1. trigonal Y3ScIn4Al4N12 in P3m1, neutral In vacancy defect (Vac_In) (site 1 of 2), 24-atom cell, chemical potentials of the pure elements: DFT-PBEsol formation energy 4.77 eV